Calculated properties

When a sheet of PtVMoSe6 in Cm (1 layer) is calculated with r2SCAN+rVV10, the density of states N(E) averaged over approximately EF ± 0.2 eV is 0.414 states/eV per atom.
When the (10-10) surface plane of Al3RuHf2 in P63/mmc, no. 194 (13.6 Å thick layer) is calculated with BEEF-vdW, the density of states N(E) averaged over approximately EF ± 0.2 eV is 0.817 states/eV per atom.